Calculated properties

Crystal, Symmetry, System, Theory, Remark, Isotropic ¹⁴N hyperfine coupling a [MHz], Axial ¹⁴N hyperfine coupling b (A∥ = a + 2b) [MHz]
wurtzite AlN, P63mc, "Tc on Al's site, charge -1, spin 5/2, about C3v symmetry, nucleus: N with 3 Al at 1.84 to 1.85 Å and 1 Tc at 2.14 Å, 2.14 Å from the atom with the most spin", r2SCAN on HSE06 geometries, in a test radical the isotropic part was over 25% off the all-electron value, 2.80, -0.01